1. barium thiosilicate in Ama2, Al substitutional on Si, 1 in 4: BLYP (remark: doubtful: it includes the strain energy of another functional's geometry) substitution energy 0.1 eV
2. MgBi₄O₈ in P1, As substitutional on Bi (site 3 of 4), 1 in 8: GW (G0W0@r2SCAN) computed gap between filled and empty levels 2.041 eV